First-principles data

Ga2Ru (Fddd), (010) face, outermost layer Ga, subsurface Ru by r2SCAN meta-GGA -> tensile surface stress averaged over directions 1.3 N/m